First-principles data

Compound, Symmetry, Theory, Remark, Enthalpy of formation [eV/atom], lab value
zinc-blende NbN, F-43m, PBE, -, -0.74, "NbN (phase not stated): formation enthalpy = -59 kcal/mol, or -1.28 eV/atom (298 K)"
ordered KTa0.5Nb0.5O3, "Fm-3m, no. 225", PBE, doubtful: it includes the strain energy of another functional's geometry, -2.61, -
TaWS4, "P-6m2, no. 187", rVV10, -, -1.01, -
ordered W0.5Mo0.5S0.5Se1.5, "P3m1, no. 156", PBEsol, doubtful: it includes the strain energy of another functional's geometry, -0.73, -